Computed values

At the r2SCAN level, SrSnN<sub>2</sub> [I-42d] (remark: without LO-TO splitting) shows a highest zone-center phonon of 676 cm-1.